Calculated properties

DFT (PBEsol) run on hydroxylated α-cristobalite SiO2(101) (single silanols, 4.9 OH/nm²), band of the O-H stretch of weakly hydrogen-bonded OH bonded to Si (the 2nd highest in wavenumber of 3 such; one mode per cell) at the reacting site after the step Hf-O-H* + HfCl4 → Hf-O-HfCl3* + HCl (earlier: HfCl4 binds at O-H and loses Cl as HCl, then H2O replaces the grafted group's Cl with OH, releasing HCl (three times)), 1.6 nm² surface cell (remark: such values missed their lab check in r2SCAN+rVV10; the product may have lower forms) finished: ω_harm = 3548 cm^-1